crystal  symmetry  case  method  remark  result
Mg2Cu3Ge  P63/mmc  Li substituting for Mg, 1 in 12  SCAN+rVV10  -  density of states within about 0.4 eV of the Fermi level 0.206 states/eV per atom
BaCu₃O₄  Cmmm  Sn at the Cu position (Sn(Cu)) (site 2 of 2), on 1 of 12 sublattice sites  DFT (PBEsol)  doubtful: the moment doesn't fit the electron count, so bands are partly filled on this k-mesh  density of states within about 0.4 eV of the Fermi level 0.348 states/eV per atom; spin polarisation near the Fermi level -1.72 %; net spin moment of the cell 1.256 μB; largest spin moment on one atom 0.418 μB
CaZnSi  P6₃/mmc  -  DFT (PBEsol)  -  density of states within about 0.4 eV of the Fermi level 0.259 states/eV per atom
YPtGa₄  Cmcm  -  GAM  -  density of states within about 0.4 eV of the Fermi level 0.281 states/eV per atom
D019 WIr₃  -  Au at the Ir position (Au(Ir)), on 1 of 18 sublattice sites  hybrid DFT (HSE06)  -  density of states within about 0.4 eV of the Fermi level 0.451 states/eV per atom
LaCu₂O₄  I4₁/a  -  DFT (r2SCAN)  doubtful: the cells may differ in a second way, such as a distortion that only some of them made, so their differences needn't come from the stated change  density of states within about 0.4 eV of the Fermi level 0.215 states/eV per atom; spin polarisation near the Fermi level 79.74 %; largest spin moment on one atom 0.343 μB
dicalcium nitride  R3̄m  -  DFT (LDA)  -  density of states within about 0.4 eV of the Fermi level 0.310 states/eV per atom
NbWMoCo₅  Amm2  neutral Mo vacancy defect (Vac(Mo)), supercell of 32 atoms  hybrid DFT (HSE06)  -  density of states within about 0.4 eV of the Fermi level 0.501 states/eV per atom; spin polarisation near the Fermi level 5.39 %; net spin moment of the cell 29.69 μB; largest spin moment on one atom 1.818 μB
Ta₃As  P1  neutral native As interstitial (Asᵢ), supercell of 32 atoms  hybrid DFT (HSE06)  -  density of states within about 0.4 eV of the Fermi level 0.415 states/eV per atom
V₁₀Ge₇  P3̄1m  Sb at the Ge position (Sb(Ge)) (12-fold site), on 1 of 14 sublattice sites  r2SCAN+SOC  -  density of states within about 0.4 eV of the Fermi level 0.755 states/eV per atom
MgY3Sc3Se8  R-3m  neutral H interstitial, 30-atom cell  HSEsol  -  density of states within about 0.4 eV of the Fermi level 0.246 states/eV per atom
Pd₃NiGe₄  Pm  neutral Pd-on-Ni antisite (Pd(Ni)), supercell of 32 atoms  hybrid DFT (HSE06)  -  density of states within about 0.4 eV of the Fermi level 0.231 states/eV per atom
Zr3RhNiAuZn3  P3  neutral Au-on-Zr antisite, 27-atom cell  WC  -  density of states within about 0.4 eV of the Fermi level 0.631 states/eV per atom
HfPdIn₂  P4/mmm  neutral native Hf interstitial (Hfᵢ), supercell of 32 atoms  DFT (r2SCAN)  -  density of states within about 0.4 eV of the Fermi level 0.430 states/eV per atom
Ru₃GeSi₂  P4/mmm  -  DFT (PBEsol)  -  density of states within about 0.4 eV of the Fermi level 0.168 states/eV per atom
Zr₂B  R3m  -  DFT (r2SCAN)  -  density of states within about 0.4 eV of the Fermi level 0.741 states/eV per atom
MgInAl  I4mm  -  N12-SX  -  density of states within about 0.4 eV of the Fermi level 0.377 states/eV per atom
Li2Tl  Cmcm  -  SOGGA  -  density of states within about 0.4 eV of the Fermi level 0.285 states/eV per atom
FePtPdNi  Amm2  neutral Ni vacancy defect (Vac(Ni)) (site 1 of 2), supercell of 32 atoms  DFT (PBEsol)  -  density of states within about 0.4 eV of the Fermi level 0.920 states/eV per atom; spin polarisation near the Fermi level -48.55 %; net spin moment of the cell 35.68 μB; largest spin moment on one atom 3.191 μB
NaCu4S4  P-3m1  Cl substituting for S (next to 3 Cu and 1 S), 6.25% Cl  DFT (r2SCAN)  -  density of states within about 0.4 eV of the Fermi level 0.362 states/eV per atom
CaPtAuAl₂  Fmm2  -  r2SCAN-L  -  density of states within about 0.4 eV of the Fermi level 0.478 states/eV per atom
Pd9AgSn2  P4/mmm  -  DFT (PBEsol)  -  density of states within about 0.4 eV of the Fermi level 0.782 states/eV per atom
MnFe₃  P4/mmm  Cr at the Mn position (Cr(Mn)), with 25% chromium  rev-vdW-DF2+SOC  doubtful  density of states within about 0.4 eV of the Fermi level 1.042 states/eV per atom; net spin moment of the cell 27.16 μB; largest spin moment on one atom 2.293 μB; largest orbital moment on one atom, in size 0.050 μB
NbPd5Zn  P4/mmm  Al substituting for Zn, 1 in 4  hybrid DFT (HSE06)  -  density of states within about 0.4 eV of the Fermi level 0.150 states/eV per atom
V₇Rh  Im3̄m  Ir at the Rh position (Ir(Rh)), on 1 of 4 sublattice sites  DFT (PBEsol)  -  density of states within about 0.4 eV of the Fermi level 1.202 states/eV per atom
TiTa₂Si₂  P4/mbm  -  WC  -  density of states within about 0.4 eV of the Fermi level 0.368 states/eV per atom
AgSnBi  F-43m  Mg substituting for Ag, 1 in 8  hybrid DFT (HSE06)  -  density of states within about 0.4 eV of the Fermi level 0.292 states/eV per atom
NiOsAl₄B₄  P4/m  -  DFT (PBEsol)  -  density of states within about 0.4 eV of the Fermi level 0.230 states/eV per atom; energy of mixing from NiAl2B2 and OsAl2B2 in the P4/mbm structure -2.594 meV/atom
Y₈Pt₃PSe₄  R3̄m  neutral Y vacancy defect (Vac(Y)) (next to 1 P, 2 Pt and 3 Se), supercell of 32 atoms  DFT (PBEsol)  -  density of states within about 0.4 eV of the Fermi level 0.574 states/eV per atom
Ir₃Te₈  R3̄  -  vdW-DF2  -  density of states within about 0.4 eV of the Fermi level 0.340 states/eV per atom
HfTi4C2N3  R3m  Sn substituting for Ti (site 3 of 4), 1 in 16  HISS  -  density of states within about 0.4 eV of the Fermi level 0.251 states/eV per atom
BaZnAl₃  I4mm  neutral Zn vacancy defect (Vac(Zn)), supercell of 45 atoms  DFT (PBEsol)  -  density of states within about 0.4 eV of the Fermi level 0.381 states/eV per atom